DFT results

ωB97M-V//ωB97X-D3(BJ) gives gaseous [LiI]2 (name: lithium iodide dimer) a Li 2s contribution to the orbital occupied by the extra electron in the rearranged anion of 85 %, a part of the additional electron's orbital in the structurally rearranged anion not attributable to the isolated atoms' occupied shells of 9 % and a root-mean-square (RMS) radius of the attached electron's orbital in the structurally rearranged anion of 2.9 Å.